r2SCAN+D3(BJ) predicts that a Br dopant on a S site (site 3 of 3) in ordered W$_{0.5}$Mo$_{0.5}$S$_{1.5}$Se$_{0.5}$ (Pmc2$_1$) (1 in every 12 substituted) has an a of 3.216 Å, a unit-cell parameter b of 5.550 Å, a lattice parameter c of 12.71 Å, an average bond length at the dopant site (3 nearest neighbors) of 2.649 Å and a relative change in volume per atom of 1.633 %.
PET-OMat-S (machine-learned potential) gives the (0001) surface of Ni2CuSn4 (R-3m) (8.6 Å film) a surface energy σ of 0.76 J m⁻².